First-principles data

Calculations on ScLaBiAlO$_{6}$ (space group R3) with SevenNet-l3i5 (machine-learned potential) yield a lowest optical phonon at the zone centre (negative if imaginary) of 90.14 cm⁻¹.
Calculations on In$_{2}$PBr (space group P$\bar{6}$m2) with DFT (LDA) yield a lowest optical phonon at the zone centre (negative if imaginary) of -26.31 cm⁻¹.